First-principles data

At the r2SCAN+rVV10 level, Pd(100) grown on ZnTe(100) shows a shortest distance across of 2.48 Å and an interface dipole of -0.645 eV. At the r2SCAN+rVV10 level, ZrN(100) grown on LuVO$_{4}$(110) (remark: this method failed a lab check: work of separation) shows a work of separation of 1.59 J/m². At the r2SCAN level, Ga$_{2}$MgSc$_{2}$ in P4/mbm, No. 127 shows a magnetic moment of 0.00 μB/atom. At the r2SCAN+rVV10 with HSE06 band edges level, a LaPb$_{3}$(100)/Ca$_{2}$Ge(001) stack (remark: this method failed a lab check: a barrier's change between two metals on one substrate) shows an electron barrier of 0.584 eV and a hole barrier of 0.111 eV. At the a dielectric-dependent hybrid + SOC level, the junction between β-Al$_{0.75}$In$_{0.25}$GaO$_{3}$ and β-Al$_{0.75}$Ga$_{1.25}$O$_{3}$, pseudomorphic on β-Al$_{0.75}$Ga$_{1.25}$O$_{3}$(010) shows an electron barrier from the first layer into the second of 0.293 eV, a calculated first layer's gap of 5.64 eV and a calculated second layer's gap of 5.97 eV. At the r2SCAN+rVV10 level, Tm(0001) grown on bixbyite-type Pr$_{2}$O$_{3}$(110) (remark: this method failed a lab check: work of separation) shows a work of separation of 1.78 J/m². According to r2SCAN, a (1 1 0)-oriented surface of OsSi$_{2}$ (osmium disilicide) in Cmce, No. 64 has a work function of 4.92 eV. At the r2SCAN level, melilite-type Ba$_{2}$Ge$_{2}$MgO$_{7}$ shows a magnetic moment of 0.00 μB/atom. According to r2SCAN, IrNi$_{2}$ in Cmcm, No. 63 has a largest atomic moment of 0.80 μB, a magnetisation of 0.64 T, a size of the spin polarisation at Fermi level of 37 % and a lead of parallel spins over the best other order of 4 meV per magnetic atom. At the HSE06 + SOC level, the junction between AlP$_{0.875}$Sb$_{0.125}$ and Hg$_{0.125}$Mg$_{0.875}$S, pseudomorphic on Ge(110) shows a hole barrier from the first layer into the second of 1.80 eV, a calculated first layer's gap of 1.68 eV and a calculated second layer's gap of 3.42 eV. At the r2SCAN+rVV10 level, P4/mmm Sr2Nb5O9(001) on P63mc MoN(10-10) shows a work of separation of 2.25 J/m², a shortest distance across of 2.02 Å and a contact potential of -1.79 eV. At the r2SCAN+rVV10 level, Pnma IrGe(101) on P63mc BeO(10-10) (remark: this method failed a lab check: work of separation) shows a work of separation of 0.662 J/m². According to HSE06 + SOC, GaAs0.6875Sb0.3125/In0.75Al0.25As on InP(110) has an electron barrier from the first layer into the second of -0.0115 eV, a hole barrier from the first layer into the second of 0.363 eV, a calculated first layer's gap of 0.549 eV and a calculated second layer's gap of 0.900 eV. As measured, the interface of Si with Al2O3 has a valence band offset of 2.9 eV (in size, film) and a conduction band offset of 2.15 eV (Al2O3's edge is the higher, film, internal photoemission). At the r2SCAN+rVV10 with HSE06 band edges level, a monoclinic Al$_{2}$O$_{3}$(100)/Si(110) stack shows a valence offset (film less substrate) of -2.28 eV and a conduction offset (film less substrate) of 3.24 eV. At the r2SCAN+rVV10 level, NaRhO$_{2}$(0001) grown on ZnO(10$\bar{1}$0) shows a work of separation of 1.16 J/m², a shortest distance across of 2.39 Å and an interface dipole of -2.64 eV. At the r2SCAN+rVV10 with HSE06 band edges level, a cubic PbTiO$_{3}$(110)/Ge(110) stack, fit 2 shows a valence offset (film less substrate) of -2.65 eV and a conduction offset (film less substrate) of -0.618 eV. According to r2SCAN+rVV10, Ta$_{5}$N$_{6}$(10$\bar{1}$0) grown on Rb$_{2}$PtS$_{2}$(001) has a shortest distance across of 2.44 Å and an interface dipole of 3.75 eV. At the r2SCAN level, AlTe$_{3}$Y in Ama2, No. 40 shows a strain at the best simple match to 4H-SiC(0001) of 24.3 %. At the r2SCAN+rVV10 level, In(101)/KCl(001) shows a spacing of 3.52 Å. According to r2SCAN+rVV10, P4/mmm MnIr(110) on I4/mmm In(110) has a work of separation of 2.92 J/m², a shortest distance across of 2.69 Å and a contact potential of 0.761 eV. According to r2SCAN+rVV10, CaSnF$_{6}$(01$\bar{1}$2) grown on 4H SiC(0001)B, fit 3 has a shortest distance across of 1.83 Å. At the r2SCAN+rVV10 level, Ba$_{2}$PbO$_{4}$(001) grown on InP(110), fit 2 shows a work of separation of 0.841 J/m², a shortest distance across of 1.60 Å and an interface dipole of -2.38 eV. At the r2SCAN+rVV10 with HSE06 band edges level, a hexagonal GaN(0001)B/hexagonal MoS$_{2}$(0001) stack, fit 2 shows a valence offset (film less substrate) of 0.425 eV and a conduction offset (film less substrate) of 2.18 eV. At the r2SCAN+rVV10 level, CdF$_{2}$(110) grown on CuGaS$_{2}$(110) shows a work of separation of 1.12 J/m², a shortest distance across of 1.86 Å and an interface dipole of -1.19 eV.